{"formula": "NaNd2Ir3O11", "sg": "Pn-3", "xc": "DFT (r2SCAN)", "formation energy [eV/atom]": -1.76}
{"formula": "VMoS4F", "sg": "C2/m", "xc": "r2SCAN+rVV10", "volume [Å³/atom]": 18.4}
{"formula": "SrW2O7", "sg": "Cmc21", "xc": "DFT (r2SCAN)", "density [g/cm³]": 6.90, "energy above competing phases [meV/atom]": 84, "cohesive energy [eV/atom]": 6.34}
{"formula": "NaAlH4 (sodium alanate)", "sg": "P21/c", "xc": "DFT (r2SCAN)", "magnetic moment [μB/atom]": 0.00}
{"formula": "Ga2Se2S", "sg": "Cc", "case": "(13-3) surface", "xc": "r2SCAN+rVV10", "surface energy [J/m2]": 0.63}
{"formula": "Li5Mn2CrTi2O10", "sg": "C2/m", "xc": "r2SCAN+U", "magnetic moment [μB/atom]": 0.00}
{"formula": "Mn2TiO7", "sg": "C2221", "xc": "DFT (r2SCAN)", "volume [Å³/atom]": 11.2}
{"formula": "TaMoO", "sg": "C2", "xc": "DFT (r2SCAN)", "volume [Å³/atom]": 14.7}
{"formula": "ZrGeO4 (zirconium germanate)", "sg": "I41/a", "xc": "DFT (r2SCAN)", "formation energy [eV/atom]": -2.80}
{"formula": "NbC6", "sg": "R-3m", "case": "u: 4.0, j: 0.0, double counting: fixed, bands: pbesol, kelvin: 600", "xc": "PBEsol+DMFT at 600 K with U = 4 eV, J = 0 eV and a fixed double counting", "magnetic ions' share of the states at the poorer edge of the gap by DMFT, taken as 0 if there is no gap or a wide band sets it [%]": 0.00}
{"formula": "ScPd2Pb", "sg": "Fm-3m", "xc": "DFT (r2SCAN)", "bulk modulus [GPa]": 122}
{"formula": "Mg3SbN", "sg": "P63/mmc", "xc": "DFT (r2SCAN)", "largest atomic moment [μB]": 0.16, "magnetisation [T]": 0.02, "size of the spin polarisation at Fermi level [%]": 43}
{"formula": "Ti2Ni3As4", "sg": "C2/m", "xc": "r2SCAN+rVV10", "density [g/cm³]": 6.94, "energy above competing phases [meV/atom]": 65, "cohesive energy [eV/atom]": 4.71, "states at Fermi level [per eV per atom]": 0.55}
{"formula": "CuAl2SbO6", "sg": "P-1", "xc": "r2SCAN+rVV10", "formation energy [eV/atom]": -2.28}
{"formula": "SnNbF6", "sg": "P-1", "xc": "r2SCAN+rVV10", "remark": "the magnetic order is undecided", "largest atomic moment [μB]": 0.47, "magnetisation [T]": 0.09, "lead of parallel spins over the best other order [meV per magnetic atom]": 0.0}
{"formula": "K3Ta2TcO8F", "sg": "Cmmm", "xc": "DFT (r2SCAN)", "formation energy [eV/atom]": -2.65}
{"formula": "Ti2VAl", "sg": "Cmcm", "case": "(001) surface", "xc": "DFT (r2SCAN)", "surface energy [J/m2]": 2.07}
{"formula": "Zn3CrN4", "sg": "P-43m", "xc": "DFT (r2SCAN)", "magnetic moment [μB/atom]": 0.00}
{"formula": "BiFe2SbO6", "sg": "Cmc21", "xc": "r2SCAN+U", "shear modulus [GPa]": 33, "Young's modulus [GPa]": 82}
{"formula": "ScZrO2N", "sg": "Ibca", "xc": "r2SCAN+rVV10", "formation energy [eV/atom]": -3.15}
{"formula": "Ba3InN3", "sg": "P4/nmm", "xc": "DFT (r2SCAN)", "volume [Å³/atom]": 26.1}
{"formula": "AgHg2InTe4", "sg": "I-42m", "xc": "r2SCAN+rVV10", "density [g/cm³]": 6.91, "energy above competing phases [meV/atom]": 1, "cohesive energy [eV/atom]": 2.41}
{"formula": "V3BC2", "sg": "C2", "xc": "DFT (r2SCAN)", "energy above competing phases [meV/atom]": 30}
{"formula": "V8WGe", "sg": "I41/a", "case": "(100) surface", "xc": "DFT (r2SCAN)", "surface energy [J/m2]": 2.63}